{"formula": "SrInSn(0001) surface", "sg": "P6_3/mmc, #194", "case": "terminated by a half-occupied layer of Sr over Sn", "xc": "r²SCAN", "specific surface energy [J m-2]": 0.69}
{"formula": "YScZn2Sn2", "sg": "P63/mmc", "case": "(10-10) surface, ending in ZnSn over YSc", "xc": "r²SCAN", "isotropic surface stress f (tensile positive) [N/m]": 1.8}
{"formula": "Eu5Pb3(110) surface", "sg": "I4/mcm, #140", "case": "terminated by 2 Eu over Pb", "xc": "r²SCAN", "vacuum work function [eV]": 2.87}
{"formula": "θ-alumina", "sg": "C2/m, #12", "case": "Si_{Al}–V_{Al}", "xc": "r²SCAN", "remark": "the host may rearrange around Si_Al–v_Al(0)", "binding energy for Si_{Al}^+1 + V_{Al}^-1 → (Si_{Al}-V_{Al})^0 (positive = bound) [eV]": 0.28}